formula; symmetry; system; method; remark; result
WSi2; I4/mmm; free-standing 1.17 nm thick (001) film, 9 atomic layers, both faces Si-terminated and cut 1.29 Å above the next W layer, 300 K, current along [010]; r²SCAN; not checked against measurements; "ballistic conductance per unit width 4.83 G₀/nm; Sharvin conductance per unit area 0.320 ×10¹⁵ S/m²; ratio of ballistic conductance per cross-sectional area to that of the bulk 2.49; electrical conductivity normalized to the bulk value for the same constant relaxation time 1.67"
gaseous CF2Br; -; name: bromodifluoromethyl radical; PBE0-D3(BJ)//ωB97X-D3(BJ); -; adiabatic IE 8.41 eV
hydroxylated monoclinic HfO2(-111) slab carrying 2.3 bridging and 2.3 terminal OH groups per square nanometer; -; "band of the antisymmetric Hf-O stretch of O bonded to two Hf (mixed with the skeletal bend at Hf bonded to seven O; one mode per cell) at the reacting site after the step O-H* + Hf(OMe)4 → O-Hf(OMe)3* + MeOH, 1.3 nm² cell"; rev-vdW-DF2; the product may have lower forms; mean length of the bonds involved in the stretch 1.943 Å
one Rh atom on free-standing pristine monolayer 1T-HfSe2; -; at the transition state for passing through; r²SCAN+rVV10; -; "vertical distance from the sheet midplane 0.00 Å; Rh Bader charge -0.35 e; Hirshfeld moment on Rh 0.58 Bohr magnetons; net spin moment 1 Bohr magnetons; nearest-neighbour Rh–Hf distance 2.47 Å; nearest-neighbour Rh–Se distance 2.51 Å"
cristobalite-like germanium diselenide; I-42d, no. 122; zinc-for-germanium substitution; HSE; -; "nearest-neighbour Zn–Se distance, charge state 0 2.30 Å; Zn displacement from the ideal lattice site, charge state 0 1.09 Å; nearest-neighbour Zn–Se distance, charge state -2 2.44 Å; Zn displacement from the ideal lattice site, charge state -2 0.01 Å"
transgranular (lattice) diffusion of Ni in fcc Al; -; -; GGA-PBEsol; the same calculation in r2SCAN missed its lab check; "substitutional nickel energy relative to the most stable nickel state there 0.00 eV; relative energy of the substitutional Ni–vacancy pair on Al sites, referenced to the most stable Ni state there 0.74 eV; relative stability of the Ni interstitial/interstitialcy (energy above the lowest-energy Ni state there) 0.83 eV"
gaseous CoCl(NH2)⁻; -; anion of: amidochlorocobalt; ωB97M-V//ωB97X-D3(BJ); -; ground-state spin multiplicity (2S + 1) 3
a-TiO2 with an OH site density of 4.1 sites/nm²; -; "reaction O-[C3H9Si]* + Ru(EtCp)2 → O-Ru(EtCp)* + [C3H9Si]EtCp (Ru(EtCp)2 = bis(ethylcyclopentadienyl)ruthenium) at a full inhibitor layer of (dimethylamino)trimethylsilane (bound by SiMe3(NMe2) + H* → SiC3H9* + C2H7N; 3.4 per nm²), 1.46 nm² cell, gas at 10 Pa"; transition-state theory on r²SCAN+rVV10; "not checked against measurements; a higher saddle may lie on the way; one patch of a glass that a learned potential made; with estimated vibrations"; "log10 of the net rate per site in s⁻¹ at 150 °C, for this reaction in the absence of competing ones -42.2; log10 of the net rate per site in s⁻¹ at 250 °C, for this reaction in the absence of competing ones -34.4; log10 of the net rate per site in s⁻¹ at 350 °C, for this reaction in the absence of competing ones -29.1"
RhSi; Pnma; 0.2 at.% excess Rh; PBEsol + transition-state theory with r²SCAN vibrations; "the same calculation in r2SCAN missed its lab check on diffusion in compounds; a lower path may exist"; "diffusion activation energy Q in the a direction at 300 °C for net transport of entire formula units (not tracer diffusion) 2.46 eV; log10[D_f.u. (cm² s⁻¹)] for net mass transport, not tracer diffusion, at 100 °C, ∥ a -36.7; log10[D_f.u. (cm² s⁻¹)] for net mass transport, not tracer diffusion, at 300 °C, ∥ a -25.1; log10[D_f.u. (cm² s⁻¹)] for net mass transport, not tracer diffusion, at 400 °C, ∥ a -21.9"
bare Ir(111); -; "C atom (in C9H15Pt; bonded to 3 H and Pt; C-Pt 2.05 Å) of the adsorbed product of the step Pt(MeCp)Me3 → C9H15Pt* + H* (Pt(MeCp)Me3 dissociates at a C-H bond of the ring's methyl), coverage 0.98 per nm²"; r²SCAN on r²SCAN+rVV10 geometries; "the product may have lower forms; a charge-transfer final state, so the main line may lie higher"; "QTAIM charge of C in the presence of the core hole, including the hole's charge -1.06 e; number of electrons gained by the adsorbate on core-hole formation from Bader analysis, which overestimates the charge transfer 0.80"
c-silicon; -; bismuth–carbon complex (Bi_Si–C_Si), charge -1, atom: Si with 3 Si at 2.31 to 2.34 Å and 1 Bi at 2.65 Å, 2.7 Å from the defect; PBEsol ΔSCF on r²SCAN geometries; "such values missed their lab check; one k-point can split like atoms by about 0.3 eV; the frozen core may make Si's shifts 10 to 20% too large"; ΔE_B(Si 2p) relative to the perfect crystal -0.45 eV
a-ZrO2; -; reaction Zr-O + NH3 → Zr-NH2 + H-O of one molecule with one Zr-O bond, at one 2.02 Å bond picked as typical, with the attacked Zr bonded to 7 O, and the leaving O to 3 Zr at angles of 107° and 145° to the bond; rev-vdW-DF2 on r²SCAN+rVV10 geometries; "barely checked against measurements; a learned potential made the glass; other bonds change too; probably about 0.2 eV too low, to judge by coupled cluster on molecules; the search is unsure in glasses with a metal; the attacked bond doesn't fully break"; E(TS) − E(free molecule) − E(empty glass) 3.03 eV